First-principles data

Calculations on V$_2$Te$_2$O$_7$F$_2$ [P$\bar{1}$, No. 2] with r2SCAN+U+rVV10 yield a Weiss temperature of 6.3 K.

With r2SCAN+rVV10, we obtain for KGdS$_2$ [R$\bar{3}$m, No. 166] a Weiss temperature of -11 K.

With r²SCAN, we obtain for Sr$_2$GaRuO$_6$ [Fm$\bar{3}$m, No. 225] a Weiss temperature of -325 K.

With r²SCAN, we obtain for Sr$_3$Fe$_2$GeO$_9$ [P$\bar{3}$m1, No. 164] a Weiss temperature of 761 K.

Calculations on Rb3Tl3CrCl8 [C2/m] with r2SCAN+U+rVV10 yield a Weiss temperature of -0.26 K.

Calculations on CuZnSi$_2$O$_6$ [C2/c, No. 15] with r2SCAN+U yield a Weiss temperature of -3.0 K.

With r²SCAN, we obtain for Sc$_3$Co$_2$Ru [P4/mmm, No. 123] a Weiss temperature of 432 K.

Calculations on CaAg$_5$F$_8$ [I$\bar{4}$, No. 82] with r²SCAN yield a Weiss temperature of 9.9 K.